PET-OMAD-S+D3(BJ) (machine-learned potential) gives Va_Se⁰ (next to 1 Cu, 1 Hf and 2 In) in CuInHfSe₄ in No. 74 (28-atom supercell, elemental reference states) a formation energy E_f of 2.80 eV.
PBEsol gives Hᵢ⁰ in Sc₂MnPt₉ in No. 123 (24-atom supercell, elemental reference states) a formation energy E_f of 0.22 eV.
PBEsol gives Va_Cl⁰ (2-fold site) in PbCdOCl₂ in No. 14 (40-atom supercell, elemental reference states) a formation energy E_f of 3.25 eV.
vdW-DF2 gives Sc_Rh⁰ in ScNbRuRh in No. 216 (32-atom supercell, elemental reference states) (remark: doubtful: it includes the strain energy of another functional's geometry) a formation energy E_f of 2.10 eV.
HSE06 gives Va_Sc⁰ in a sheet of ScTe₃ (32-atom host supercell, Sc-rich regime) (remark: doubtful: it includes the strain energy of another functional's geometry) a formation energy E_f of 5.08 eV.
PBEsol predicts that a neutral Te interstitial in Cd6ZnSe3Te4 in P1 (28-atom cell, from the pure elements) has a formation energy E_f of 1.77 eV.
mBEEF predicts that Va_O⁰ in Y₉In₃O₂ in No. 164 (28-atom supercell, elemental reference states) (remark: doubtful: it includes the strain energy of another functional's geometry) has a formation energy E_f of 6.58 eV.
TM gives Va_As⁰ (site 2 of 2) in HfAs in No. 160 (28-atom host supercell, Hf-rich regime) (remark: doubtful: it includes the strain energy of another functional's geometry) a formation energy E_f of 1.56 eV.